compound & space group & theory & atomic volume [A^3/atom] \\
\hline
Cd2PtBr8 & C2/m & r2SCAN+rVV10 & 30.3 \\